{"compound": "NbMoO4", "space_group": "#12", "method": "r²SCAN", "shortest Nb–neighbor distance in the first coordination shell [Å]": 1.929, "first-shell Nb bond distance (max.) [Å]": 2.080}
{"compound": "NbO2 (niobium dioxide)", "space_group": "#12", "method": "r²SCAN", "remark": "doubtful", "shortest Nb–neighbor distance in the first coordination shell [Å]": 1.778}